First-principles data

Crystal & System & Theory & Remark & Nuclear quadrupole coupling constant C_Q of ¹⁷O [MHz] \\
\hline
amorphous InGaZnO4 (cooled at 3 K/ps) & O atom (bonded to 1 Ga and 2 Zn at 1.80 to 1.95 Å), defect-free, quenched sample 1 & LAK on r²SCAN geometries & such values missed their lab check; a learned potential made the glass & 2.65 \\